First-principles data

[DD-RSH-CAM] cubic Te1 Zn1 (F-43m, No. 216), Pt interstitial (Pt_i) (remark: a lower state may be missing; a charge may not be stable; a further charge may be stable; this method missed its lab check): most positive thermodynamically stable charge state = 2 e, lowest stable defect charge state = -2 e